formula	symmetry	system	functional	remark	result
SrHg2Sn2	C2/m	r2SCAN structure, axes b < c < a	LAK	-	ρλ product (constant mean free path, from the direction-averaged conductivity) 44.0 ×10⁻¹⁶ Ω m²
cyclo[CH2CH2CH2CH2CH2CH2CH2CH2] adsorbed on Al-terminated θ-CuAl2(001)	-	-	r2SCAN+rVV10//rev-vdW-DF2	the same calculation in rev-vdW-DF2 missed its lab check	E_ads (negative if bound) -0.53 eV; formation energy relative to CH4(g) and H2(g) 5.65 eV
amorphous InGaZnO4 of low density (5.24 g/cm³)	-	O atom (neighbours Zn at 1.92 Å (which has 3 O), Zn at 2.07 Å (5 O), In at 2.15 Å (5 O), In at 2.18 Å (4 O); 2.98 Å from the defect) at interstitial H (charge -1; as H on metal; nearest metals In at 1.7 Å, Ga at 3.1 Å, Ga at 3.5 Å, Zn at 3.7 Å and Ga at 3.7 Å)	LAK ΔSCF on r2SCAN geometries	not checked against measurements; a learned potential made the glass; usually not the lowest form at this charge; without the cell's charged background, about 0.2 eV higher per unit of positive charge	O 1s chemical shift in binding energy, referenced to the average of all O sites in the defect-free film 0.22 eV
a-Si3N4 with an areal density of 4.3 per nm² for NH2 and 4.3 per nm² for NH	-	reaction N-H* + MoO2Cl2 → N-MoO2Cl* + HCl at a full inhibitor layer of 2,2,6,6-tetramethyl-3,5-heptanedione (enol) (bound by Hthd + NH2* → C11H19O2* + NH3; 1.7 per nm²), less one molecule per cell,, 1.16 nm² cell, gas at 10 Pa	transition-state theory on r2SCAN+rVV10	not checked against measurements; its edge-sharing tetrahedra may be unusually reactive; one patch of a glass that a learned potential made; the reference layer relaxed to a lower form; the slab has a lower form; with estimated vibrations	log10 of the net rate per site in s⁻¹ at 250 °C, for this reaction in the absence of competing ones 0.2; log10 of the net rate per site in s⁻¹ at 400 °C, for this reaction in the absence of competing ones 0.1; log10 of the net rate per site in s⁻¹ at 550 °C, for this reaction in the absence of competing ones 0.1